DFT results

a-HfO2 between two TaN(001) contacts, Hf atom (bonded to 5 O at 2.02 to 2.81 Å and 1 N at 2.15 Å; 2.3 Å into the amorphous HfO2 from the electrode's outer plane) in a stack by LAK ΔSCF on r2SCAN geometries (remark: atoms' shifts narrowly missed their lab check; one small model of the interface; a final state screened by an electron from the metal, up to 1 eV under the poorly screened one; the oxide's binding energies are probably too high) => E_B^F(Hf 4f, solid) − E_B^V(Hf 4f, HfF4 gas) -8.94 eV